DFT results

ZrO2 (Pca21), Zn on Zr's site, in the growth that favours it most, with chemical potentials relative to the elements of -2.18 eV for Zn and -8.99 eV for Zr by r2SCAN with HSE06 band edges (remark: not checked against measurements) -> formation energy at the VBM for charge state +2 1.53 eV, formation energy at the VBM for charge state +1 2.59 eV, formation energy at the VBM for charge state 0 3.42 eV, formation energy at the VBM for charge state -2 6.00 eV, defect formation energy E^f for a mid-gap Fermi level 0.50 eV